Task: estimate the RPBE//r²SCAN+rVV10 result for the reaction O-Co(C5H5)* + NH3 → O-Co(NH2)* + CpH (co-reactant's ligand exchange; following O-H* + CoCp2 → O-Co(C5H5)* + CpH; the grafted Co is bonded to one O and one OH of the surface) on α-cristobalite SiO$_{2}$(101) with 4.9 Q3 silanols (single Si-OH) per nm² (1.63 nm² surface cell) (remark: r2SCAN+rVV10 missed its lab check on barriers; a spin crossing wasn't calculated; the reference surface isn't in its lowest form).
Answer: activation barrier (from the adsorbed state) 1.85 eV, reverse barrier (from the adsorbed products) 0.52 eV and overall barrier (largest rise from any state to a later one, desorption included) 1.85 eV

Q: What does r²SCAN+rVV10 give for the etch step (*Si)Si(OH)3 + H2O(g) + NH3(g) → *SiH + NH3(g) + Si(OH)4(g) (H2O breaking the last Si-Si back bond, with NH3 as the proton's relay; once the site has reacted with 2 H2O) on Si(110) with a monolayer of H (one on each outermost Si atom) (1.25 nm² surface cell) (remark: this method missed its lab check on barriers; a higher saddle may lie on the way; the saddle covers only a later part of the step)?
A: The activation barrier (from the start of the path) is 0.81 eV and the transition-state energy (relative to the separated reactants) is -1.07 eV.

Q: What does rev-vdW-DF2//r²SCAN+rVV10 give for the etch step (*Ge)2GeBr2 + HBr(g) → (*Ge)GeBr3 + *GeH (HBr breaking the Ge-Ge back bond; once the site has reacted with 1 HBr) on Ge(100)-(2×1), with one Br on each dimer atom (1.28 nm² cell) (remark: r2SCAN+rVV10 missed its lab check on barriers; a higher saddle may lie on the way; includes the strain of a crowded layer)?
A: The activation barrier (from the adsorbed state) is 1.33 eV, the transition-state energy (relative to the separated reactants) is 1.10 eV, the reverse barrier is 1.22 eV and the overall barrier (largest rise from any state to a later one) is 1.33 eV.